Calculated properties

formula  system  method  remark  result
amorphous SiO$_{2}$ with 4.1 OH/nm²  reaction [C2H3O2]* + Ti(NMe2)4 → NMe2* + [C2H3O2]Ti(NMe2)3 (Ti(NMe2)4 = tetrakis(dimethylamido)titanium) at a full inhibitor layer of acetic acid (bound by AcOH + OH* → C2H3O2* + H2O; 3.4 per nm²), less one molecule per cell,, A = 1.45 nm² per cell  optB88-vdW//r2SCAN+rVV10  not checked against measurements; one patch of a glass that a learned potential made; the separated products may be too high; the slab has a lower form  reaction energy between isolated reactants and isolated products -0.41 eV
gaseous Rh(OAc)2  name: bis(acetato)rhodium  ωB97X-D3(BJ)  -  Hirshfeld atomic charge of Rh 0.52 e; Hirshfeld charge on each acetato ligand -0.26 e; spin population (Hirshfeld) of the rhodium atom 0.97; Hirshfeld spin population on each acetato ligand 0.01
gas-phase dissociative ionization e⁻ + AlF3(py) → AlF3⁺ + pyridine + 2 e⁻  py: pyridine  B2GP-PLYP-D3(BJ)//ωB97X-D3(BJ)  not checked against measurements  thermochemical threshold at 0 K 16.26 eV
sulfur–indium neutral-atom pair in isolation  zero of energy at infinitely separated atoms, lowest electronic state obtained  scalar-relativistic CCSD(T)  not checked against measurements; the basis may hold a barely bound electron too tightly  interaction energy at a separation of 0.45 Å 1940.2 eV
C2 adsorbate on the Al/Rh-terminated RhAl(110) facet  -  RPBE//rev-vdW-DF2  the same calculation in rev-vdW-DF2 missed its lab check  energy of formation from CH$_{4}$(g) and H$_{2}$(g) 4.37 eV
aqueous Si(NHSiH$_{3}$)(OSiH$_{3}$)(OH)-NHSiH$_{3}$ + HF + H$_{3}$O⁺ reaction (Si–N cleavage, silicon oxynitride cluster model)  microsolvated by 3 additional H2O, c(preassociated etchant) = 1 mol/L, associative path  r2SCAN-D4/SMD//B3LYP-D4  this method missed its lab check; no saddle was found, so a constrained structure stands in for it  G$_{rel}$ of the 3rd TS (Si-N bond-breaking step, T = 25 °C, zero at isolated reactants) -5.5 kJ mol⁻¹
reaction CO* → C* + O* on Si-terminated C54-TiSi2(111)  -  RPBE//rev-vdW-DF2  the surface itself rearranges; a much lower path may exist; only an estimate, as no saddle converged  E$_{TS}$ − E$_{IS}$, with the adsorbed reactant as initial state 1.36 eV; apparent activation energy relative to the gas-phase reactant 0.46 eV
Ga$_{2}$O$_{3}$ in the amorphous phase  Ga atom (neighbours O at 1.86, 1.92, 1.95, 1.96 and 2.07 Å; nearest metal Ga at 2.87 Å; 4.39 Å from the defect) at interstitial H (charge 0; as a hydroxyl; nearest metals Ga at 2.1 Å, Ga at 2.4 Å, Ga at 2.6 Å, Ga at 2.9 Å and Ga at 3.4 Å)  r2SCAN  a learned potential made the glass; this form is never the stable one in HSE06  s-like net spin within the atom's PAW radius 0.002 electrons; l = 1 projected spin population in the atom's PAW augmentation sphere 0.001 electrons; d-orbital spin population in the atom's PAW sphere 0.001 electrons
amorphous In-Ga-Zn-O (In:Ga:Zn = 4:2:3)  H atom (of a hydroxyl; nearest O at 1.026 and 1.51 Å; its O has Zn at 2.00 Å (which has 4 O), In at 2.13 Å (6 O), In at 2.22 Å (6 O)) at interstitial H (charge +1; as a hydroxyl; nearest metals Zn at 2.2 Å, Zn at 2.6 Å, In at 2.6 Å, In at 2.7 Å and In at 2.8 Å)  r2SCAN  such values missed their lab check, which had only other elements; a learned potential made the glass  ²H quadrupole coupling constant C_Q 0.135 MHz; quadrupolar asymmetry parameter η$_{Q}$ 0.10
B3 AlP  H incorporated on the P sublattice ($\mathrm{H_{P}}$)  HSE06  a further charge may be stable  maximum stable charge state 2 e
amorphous In-Ga-Zn-O (In:Ga:Zn = 5:1:6)  O atom (bonded to 1 In and 3 Zn; 2.81 Å from the defect) at interstitial H (charge -1; as H on metal; nearest metals Zn at 1.9 Å, In at 2.0 Å, In at 2.2 Å, Zn at 3.2 Å and Ga at 3.3 Å)  r2SCAN  not checked against measurements; a learned potential made the glass; usually not the lowest form at this charge; without the cell's charged background, about 0.2 eV higher per unit of positive charge; with the core hole its sign may differ  ΔE$_{B}$(O 1s, initial state) with respect to the pristine-film O average 0.18 eV; O 1s binding energy shift in the initial-state approximation, relative to the same atom without the defect -0.16 eV
a-SiOC (9 at.% C, H-free, Si$_{42}$C$_{10}$O$_{64}$ supercell)  reaction Si-C + NH3 → Si-NH2 + H-C of one molecule with one Si-C bond, at one 2.05 Å bond picked for a low transition state, with the attacked Si bonded to 2 O and 2 C, and the leaving C to 4 Si at angles of 100°, 101° and 113° to the bond, with the molecule beside it, before it reacts  r2SCAN+rVV10  the glass is a bond-switching model  attacked-Si Bader charge 2.94 e; Bader effective charge of the departing C atom -2.63 e; AIM charge on the nitrogen atom from the reactant molecule -1.36 e; Bader effective charge of the H atom that undergoes transfer 0.47 e